DFT results

## IrO2 in P42/mnm, solute Cu atoms, chemical potentials bounded by the elemental phases or spontaneous vacancy formation, competing compounds not considered
PBEsol on r2SCAN geometries results
remark: the same calculation in r2SCAN missed its lab check; a structure wasn't relaxed in its final electronic state; this route is in doubt
equilibrium activation energy of diffusion by Ir vacancies, from its most stable site (Ir-rich): 7.46 eV
equilibrium activation energy of diffusion by Ir vacancies, from its most stable site (O-rich): 4.81 eV